{"compound": "rhombohedral InAlO2", "space_group": "R-3m", "system": "C in an interstitial position (C_i)", "method": "DFT (r2SCAN)", "remark": "may include the filling of a band", "binding energy of one added C atom [eV]": -6.03}
{"compound": "orthorhombic MnFe6Co5", "space_group": "Cmmm", "system": "C in an interstitial position (C_i)", "method": "DFT (r2SCAN)", "binding energy of one added C atom [eV]": -1.10, "volume that one added C atom takes up [Å³]": 5.4, "change of the cell's net moment with one C atom added [μB]": -1.66}
{"compound": "A15 Nb3Te", "system": "C in an interstitial position (C_i)", "method": "DFT (r2SCAN)", "binding energy of one added C atom [eV]": -2.33, "volume that one added C atom takes up [Å³]": 15.1, "change of the cell's net moment with one C atom added [μB]": 0.00}
{"compound": "tetragonal Ti3Pd4", "space_group": "I4/mmm", "system": "C in an interstitial position (C_i)", "method": "DFT (r2SCAN)", "binding energy of one added C atom [eV]": 0.43, "volume that one added C atom takes up [Å³]": 8.0, "change of the cell's net moment with one C atom added [μB]": 0.00}
{"compound": "tetragonal Sc11Ge10", "space_group": "I4/mmm", "system": "C in an interstitial position (C_i)", "method": "DFT (r2SCAN)", "binding energy of one added C atom [eV]": -0.18, "volume that one added C atom takes up [Å³]": 3.1, "change of the cell's net moment with one C atom added [μB]": 0.00}
{"compound": "tetragonal TaRh4Zn3", "space_group": "P4/mmm", "system": "C in an interstitial position (C_i)", "method": "DFT (r2SCAN)", "binding energy of one added C atom [eV]": -2.76, "volume that one added C atom takes up [Å³]": 10.9, "change of the cell's net moment with one C atom added [μB]": 0.00}
{"compound": "tetragonal CaMg4Au2", "space_group": "P42/mnm", "system": "C in an interstitial position (C_i)", "method": "DFT (r2SCAN)", "binding energy of one added C atom [eV]": -2.06, "volume that one added C atom takes up [Å³]": 5.8, "change of the cell's net moment with one C atom added [μB]": 0.00}
{"compound": "tetragonal Zr2TaC3", "space_group": "I4/mmm", "system": "native C interstitial (C_i)", "method": "DFT (r2SCAN)", "binding energy of one added C atom [eV]": -3.46, "volume that one added C atom takes up [Å³]": 12.3, "change of the cell's net moment with one C atom added [μB]": 0.00}
{"compound": "GdScO2", "space_group": "R-3m", "system": "interstitial C", "method": "DFT (r2SCAN)", "remark": "may include the filling of a band", "binding energy of one added C atom [eV]": -1.07}
{"compound": "Sc2O3", "space_group": "R-3c", "system": "interstitial C", "method": "DFT (r2SCAN)", "binding energy of one added C atom [eV]": -6.32, "volume that one added C atom takes up [Å³]": 5.8, "change of the cell's net moment with one C atom added [μB]": 0.00}
{"compound": "triclinic Ni13Pt2", "space_group": "P-1", "system": "C in an interstitial position (C_i)", "method": "DFT (r2SCAN)", "binding energy of one added C atom [eV]": -0.85, "volume that one added C atom takes up [Å³]": 6.8, "change of the cell's net moment with one C atom added [μB]": -2.69}
{"compound": "tetragonal Pd9GaSn2", "space_group": "I4mm", "system": "C in an interstitial position (C_i)", "method": "DFT (r2SCAN)", "binding energy of one added C atom [eV]": -2.15, "volume that one added C atom takes up [Å³]": 11.5, "change of the cell's net moment with one C atom added [μB]": 0.00}
{"compound": "orthorhombic MnFe14Si", "space_group": "Cmmm", "system": "C in an interstitial position (C_i)", "method": "DFT (r2SCAN)", "binding energy of one added C atom [eV]": -0.47, "volume that one added C atom takes up [Å³]": 6.9, "change of the cell's net moment with one C atom added [μB]": -0.72}
{"compound": "BaMg3Ga2", "space_group": "C2/m", "system": "interstitial C", "method": "DFT (r2SCAN)", "binding energy of one added C atom [eV]": -1.53, "volume that one added C atom takes up [Å³]": 5.3, "change of the cell's net moment with one C atom added [μB]": 0.00}
{"compound": "YHfN2", "space_group": "R-3m", "system": "interstitial C", "method": "DFT (r2SCAN)", "remark": "with one N atom pushed out of its site", "binding energy of one added C atom [eV]": -3.74, "volume that one added C atom takes up [Å³]": 12.1}
{"compound": "orthorhombic HfTi3N2", "space_group": "Amm2", "system": "C in an interstitial position (C_i)", "method": "DFT (r2SCAN)", "binding energy of one added C atom [eV]": 0.90, "volume that one added C atom takes up [Å³]": 3.5, "change of the cell's net moment with one C atom added [μB]": 0.00}